Simulation summary

[SCAN] Nb3CN2 (Ima2, no. 46) (remark: doubtful: it includes the strain energy of another functional's geometry): formation energy from the elements = -1.02 eV/atom